DFT results

We ran r2SCAN+D3(BJ) on monoclinic ordered Hf0.5Zr0.5SeTe (P2/m) (-2.4% [001] uniaxial strain) and found that its volume per atom is 28.0 A^3/atom. We ran EAM (force field) on tetragonal CoAl3 (P4/mmm) (-1.2% [100] uniaxial strain) and found that its volume per atom is 15.1 A^3/atom. We ran r²SCAN on Mg3Y2As4 (P-43m) and found that its volume per atom is 28.9 A^3/atom. When tetragonal BaAg3Ga4 (P4/mmm) is calculated with RPBE, the volume per atom is 24.2 A^3/atom.